DFT results

At the DFT (r2SCAN) level, the neutral Al vacancy (site 2 of 2) in monoclinic Al<sub>2</sub>SnWO<sub>8</sub> (Cm, No. 8) (36-atom cell, from the pure elements) (remark: doubtful: it includes the strain energy of another functional's geometry) shows a formation energy of 13.12 eV. At the DFT (PBEsol) level, neutral antisite Pt on the Cr sublattice in tetragonal CrPt<sub>3</sub> (I4/mmm, No. 139) (32-atom cell, Cr-rich) shows a formation energy of 1.06 eV.